## body-centered cubic lithium
r2SCAN results
computed bandgap energy: 0.0 eV
experiment: band gap = 0 eV (bcc, a metal, no gap)

## trigonal SrCa2Sb2 (space group #164)
HSEsol results
computed minimum direct energy gap: 2.37 eV
calculated density: 3.86 g cm⁻³
formation energy ΔEcp relative to the most competing phases: -11 meV/atom

## orthorhombic MnCrSeO6 (space group #18)
r²SCAN+U+rVV10 results
highest magnetic moment on any atom: 4.14 μB
net magnetization: 0.00 T
ferromagnetic stabilization energy relative to the lowest competing magnetic order: -8 meV per magnetic atom

## MgGa2GeN4 (space group Pmn21)
HSE06 with spin-orbit coupling where it matters, at 300 K results
conduction-band DOS effective mass from HSE06: 0.23 m_0

## orthorhombic Zr2Zn3Ga3 (space group #47)
r2SCAN results
B0: 113 GPa

## Pd2SnTe (space group P-6m2)
r²SCAN+rVV10 results
calculated density: 9.24 g cm⁻³
formation energy ΔEcp relative to the most competing phases: 14 meV/atom
atomization energy per atom: 4.18 eV/atom
total density of states (TDOS) at EF: 0.33 per eV per atom

## cubic NbGe (space group #198), (1 1 0) surface plane
r2SCAN results
work function: 4.7 eV

## BaAu2 (space group P6/mmm)
r²SCAN+rVV10 results
shear modulus G: 20 GPa
modulus of elasticity: 54 GPa